First-principles data

Q: What does a search for hops corrected in HSE06 (with a learned potential, which alone relaxed some or all structures) give for Ca7Sc2O10 (#2) (ion: Cu, by: interstitial, directions: 1)?
A: The HSE06 migration barrier of interstitial Cu along the lowest-energy path is 4.28 eV.